Crystal, Symmetry, Case, Method, Remark, Result
BiAlTe3, P21/m, "(010) surface, 12.4 Å film", PBEsol, -, CBM depth below vacuum 4.2 eV
Al2CoFe, I4_1/amd, -, LDA (VWN), -, average DOS within approximately ±0.4 eV of the Fermi level 0.806 states/eV per atom; spin polarization near the Fermi level -31.46 %; maximum local spin moment 0.481 μB
In6N5As, P3m1, "neutral N vacancy (site 3 of 5), 36-atom cell", HSE06, -, calculated energy separation between the highest filled and lowest empty states 0.000 eV
potassium plumbate, Cmc2_1, "N substituting for O (next to 2 Pb), 1-in-18 replacement", PBEsol, -, energy of substitution 4.7 eV
AuCoIr2La6, R3, "Mn substituting for Ir (next to 1 Co and 6 La), 1-in-6 replacement", r2SCAN, -, average DOS within approximately ±0.4 eV of the Fermi level 0.855 states/eV per atom; spin polarization near the Fermi level -5.42 %; net magnetic moment of the simulation cell (spin only) 3.145 μB; maximum local spin moment 3.953 μB
Ag8Cu, C2/m, "(001) facet, 10.7 Å thick film", PBEsol, -, calculated band-gap energy 0.0 eV
AuCu4Pd2, Cmcm, -, r2SCAN, doubtful: the cell and its end members may not have kept one structure, formation energy referenced to the I4/mmm phases of Au3Cu4 and Pd3Cu4 -31.20 meV per atom
PS9Se2Ta2W4, P1, far configuration, OFR2, -, average DOS within approximately ±0.4 eV of the Fermi level 0.448 states/eV per atom
ordered Mn2Co4AlSn0.5Si0.5, C2/m, -, HSE06, -, net spin moment 1.7 μB/atom
As2CaGe2, R-3m, -, rVV10, -, bulk elastic modulus 44 GPa
orthorhombic NiGe, Pnma, "(001) surface, 11.5 Å film", r2SCAN, -, surface energy 1.6 J/m2
Ga3V, I4/mmm, -, PBEsol, -, bulk elastic modulus 130 GPa
NiAs-type aluminum arsenide, -, "B substituting for Al, 1-in-18 replacement", r2SCAN, -, average DOS within approximately ±0.4 eV of the Fermi level 0.197 states/eV per atom
AlClSe, P3m1, -, PET-MAD-S 1.6+D3(BJ) (machine-learned potential), -, VRH shear modulus G 14.72 GPa; Young's modulus E in the Hill approximation 37.27 GPa; elastic modulus C11 75.88 GPa; elastic modulus C12 24.83 GPa; elastic modulus C13 5.43 GPa; elastic modulus C33 37.59 GPa
AgBaMg, Pnma, "Pb substituting for Mg, 1-in-8 replacement", MS0, -, average DOS within approximately ±0.4 eV of the Fermi level 0.608 states/eV per atom
CuF6NaTi, P312, -, PET-MAD-S 1.6 (machine-learned potential), -, elastic Debye temperature θD 362.6 K
ordered AlAs0.8Sb0.2, Imm2, "neutral Sb-on-Al antisite defect (next to 4 As), 30-atom supercell", PBEsol, -, calculated widest gap in the density of states around EF 0.231 eV; calculated energy separation between the highest filled and lowest empty states 0.128 eV
ClLiO2, P4_2/ncm, "sheet, thickness of 2 layers", MVS, -, orientationally averaged effective hole mass (harmonic average) 3.171 m_0
Ir3Zn2, R-3m, "(10-11) facet, 7.1 Å thick film", PBEsol, -, E_vac − EF 5.0 eV
lithium bromide, P4_2/mnm, "Se substituting for Br, 1-in-16 replacement", PBEsol, -, net magnetic moment of the simulation cell (spin only) 0.998 μB; maximum local spin moment 0.487 μB
monazite-type lanthanum vanadate, -, "Sn substituting for vanadium, 1-in-4 replacement", r2SCAN, doubtful: two programs disagree under PBEsol, energy of substitution 6.8 eV
ferrous sulfate, Pmn2_1, -, HSE06, not the ground state, net spin moment 0.7 μB/atom
Ti5V3Al2N6, P3m1, "Hf substituting for Ti (site 3 of 5), 5% Hf", SOGGA11, -, average DOS within approximately ±0.4 eV of the Fermi level 0.567 states/eV per atom
TiTa8, I4/mmm, "(100) surface, 9.8 Å film", r2SCAN+SOC, -, E_vac − EF 3.8 eV
BaAs2P, C2/m, "(001) surface, 4.5 Å film", HSEsol, -, calculated min. direct gap 0.784 eV
AsGeY2, Cmcm, -, r2SCAN, -, average DOS within approximately ±0.2 eV of the Fermi level 0.320 states/eV per atom
PdScZn4, F-43m, "neutral Pd monovacancy, 24-atom supercell", HSE06, -, average DOS within approximately ±0.4 eV of the Fermi level 0.412 states/eV per atom
N6Nb4TaV, R3, "Ti substituting for vanadium, 1-in-4 replacement", PBEsol+DMFT, -, largest paramagnetic-state d-shell local moment at long times 0.146 μB; maximum equal-time d-shell moment 1.674 μB
double perovskite Cl6Cs2NaSb, Fm-3m, "neutral interstitial Li, 30-atom cell, chemical potentials of the pure elements", AM05, doubtful: it includes the strain energy of another functional's geometry, defect formation energy -0.4 eV
ordered CsMgZn3As0.5P2.5, Fmm2, -, r2SCAN, -, density ρ 4.300 g/cm³; mean nearest-neighbor separation 2.607 Å; lattice constant a 8.194 Å; b-axis length 8.393 Å; c 21.03 Å; avg. distance from As to its 4 NNs 2.629 Å
La4PdRh, P4/mcc, "(101) facet, 7.1 Å thick film", r2SCAN+SOC, -, average DOS within approximately ±0.2 eV of the Fermi level 1.139 states/eV per atom
Sr6RhPt, P-31c, "neutral Pt interstitial, 32-atom cell", TM, -, average DOS within approximately ±0.4 eV of the Fermi level 0.608 states/eV per atom